First-principles data

| Crystal | Functional | Remark | ΔE_form (ref. CH4(g) and H2(g)) [eV] |
|---|---|---|---|
| CCHCHCCC on Ru(10-11) | rev-vdW-DF2 | this method missed its lab check | 5.25 |